Simulation summary

intermetallic RePt6Cu2 (space group P-3m1) was studied in r²SCAN+rVV10, from the optical spectrum, where its ħω_p (Drude) equals 6.56 eV.
Within r²SCAN+rVV10, Cs2ZnBrF3 (space group P4mm) is found to have a D_calc of 4.83 g/cm³, a decomposition energy ΔE_d (compound minus competing phases) of 79 meV per atom and an energy of cohesion of 3.59 eV per atom.